Calculated properties

r2SCAN+D3(BJ) run on NbTe2 (P63/mmc), sheet, 3 layers finished: density of states within about 0.2 eV of the Fermi energy = 0.669 states/eV per atom
WC run on (11-20) Ag3Cu4 surface (R-3m), 4.1 Å film (remark: doubtful: the k-mesh, or the interpolation on it, may be too coarse) finished: density of states within about 0.2 eV of the Fermi energy = 0.267 states/eV per atom
r²SCAN run on Ta3In, (110) film, about 7 Å thick, with Cd for the outermost In finished: density of states within about 0.2 eV of the Fermi energy = 0.913 states/eV per atom
r2SCAN+rVV10 run on MnSeF (P3m1) finished: density of states within about 0.2 eV of the Fermi energy = 0.324 states/eV per atom, average electron speed at the Fermi level = 3.211 10⁵ m/s, DOS spin polarization near EF = 99.99 %, maximum atom-resolved spin moment = 3.991 μ_B
optB88-vdW run on (110) Sc5ZrIn4 surface (P4/mmm), 9.3 Å film finished: density of states within about 0.2 eV of the Fermi energy = 0.932 states/eV per atom
r2SCAN+rVV10 run on (11-20) Hf2Ni3CuAl2 surface (P3m1), 10.2 Å film finished: density of states within about 0.2 eV of the Fermi energy = 0.635 states/eV per atom
HISS run on (010) Ti2CoNiSi2 surface (Pmc21), 6.9 Å film finished: density of states within about 0.2 eV of the Fermi energy = 0.377 states/eV per atom
GGA-PBEsol run on (10-10) Hf3IrAu2Al3 surface (P-62m), 5.8 Å film finished: density of states within about 0.2 eV of the Fermi energy = 0.798 states/eV per atom
GGA-PBEsol run on Ba2YS3, thin (010)-oriented layer, about 13 Å thick (on the ordered crystal's own axes) finished: density of states within about 0.2 eV of the Fermi energy = 0.400 states/eV per atom
HSEsol run on (10-10) Pd6Sb2P surface (P-62m), 12.0 Å film finished: density of states within about 0.2 eV of the Fermi energy = 0.354 states/eV per atom
DFT-LDA run on Cr2PdTe6 (P-31m) finished: density of states within about 0.2 eV of the Fermi energy = 0.459 states/eV per atom, DOS spin polarization near EF = 34.20 %, maximum atom-resolved spin moment = 2.638 μ_B
r²SCAN run on (10-10) Ti6CoS2 surface (P-62m), 11.6 Å film finished: density of states within about 0.2 eV of the Fermi energy = 0.704 states/eV per atom, DOS spin polarization near EF = 14.32 %, maximum atom-resolved spin moment = 0.940 μ_B
HSE run on (001) TiNiAl2 surface (Cmcm), 12.5 Å film finished: density of states within about 0.2 eV of the Fermi energy = 0.387 states/eV per atom
optB88-vdW run on Zr4RuRh (P4/mmm), (101) surface, 12.5 Å film finished: density of states within about 0.2 eV of the Fermi energy = 0.871 states/eV per atom
HSE run on (0001) ScTi3In3 surface (P63/m), 7.0 Å film finished: density of states within about 0.2 eV of the Fermi energy = 0.933 states/eV per atom
HSE run on Rh5CoAl4 (P4/mmm) finished: density of states within about 0.2 eV of the Fermi energy = 0.215 states/eV per atom, DOS spin polarization near EF = -36.95 %, maximum atom-resolved spin moment = 2.401 μ_B
HSE03 run on (110) Y4Au5In surface (P4/mmm), 7.5 Å film (remark: doubtful) finished: density of states within about 0.2 eV of the Fermi energy = 0.572 states/eV per atom
vdW-DF3-opt2 run on La6In2Sb, thin (10-10)-oriented layer, about 8 Å thick (on the ordered crystal's own axes), with Zn for the outermost In finished: density of states within about 0.2 eV of the Fermi energy = 1.623 states/eV per atom
TASK run on (110) Co3GaAl2 surface (P4/mmm), 4.0 Å film finished: density of states within about 0.2 eV of the Fermi energy = 0.907 states/eV per atom, DOS spin polarization near EF = -62.97 %, maximum atom-resolved spin moment = 1.550 μ_B
r2SCAN+rVV10 run on (111) VCr surface (Fd-3m), 16.6 Å film finished: density of states within about 0.2 eV of the Fermi energy = 0.871 states/eV per atom
rVV10 run on FeTa2S6 (C2/m), sheet, 1 layer finished: density of states within about 0.2 eV of the Fermi energy = 0.318 states/eV per atom, DOS spin polarization near EF = -49.67 %, maximum atom-resolved spin moment = 2.134 μ_B
BLYP run on (100) La5Ir2Zn5 surface (C2/m), 17.2 Å film finished: density of states within about 0.2 eV of the Fermi energy = 0.880 states/eV per atom
DFT-LDA run on (100) LaCuIrGe2 surface (I-4m2), 8.3 Å film finished: density of states within about 0.2 eV of the Fermi energy = 0.628 states/eV per atom
DFT-LDA run on (110) Co3PdNi2 surface (P4/mmm), 7.1 Å film finished: density of states within about 0.2 eV of the Fermi energy = 1.500 states/eV per atom, DOS spin polarization near EF = -81.48 %, maximum atom-resolved spin moment = 1.920 μ_B
DFT-LDA run on Y3Sc2, thin (001)-oriented layer, about 8 Å thick ({11-21} on the underlying hexagonal axes) finished: density of states within about 0.2 eV of the Fermi energy = 1.948 states/eV per atom
HSE run on (100) SrMgAu5 surface (I-4m2), 10.7 Å film finished: density of states within about 0.2 eV of the Fermi energy = 0.324 states/eV per atom
HSE run on MgLaSc2Pd4 (R-3m) finished: density of states within about 0.2 eV of the Fermi energy = 0.574 states/eV per atom
GGA-PBEsol run on Ti3W3Al2 (R32), (10-10) surface, 4.1 Å film finished: density of states within about 0.2 eV of the Fermi energy = 1.060 states/eV per atom
r²SCAN run on (100) V9Mo surface (C2/m), 12.2 Å film finished: density of states within about 0.2 eV of the Fermi energy = 1.676 states/eV per atom
SOGGA run on Ni6Zn8Ga (R-3), (10-11) surface, 11.1 Å film finished: density of states within about 0.2 eV of the Fermi energy = 0.531 states/eV per atom
WC run on ScAlGe (I4/mmm) finished: density of states within about 0.2 eV of the Fermi energy = 0.416 states/eV per atom
HSE run on La2NiSn4 (Amm2), (010) surface, 9.0 Å film finished: density of states within about 0.2 eV of the Fermi energy = 0.528 states/eV per atom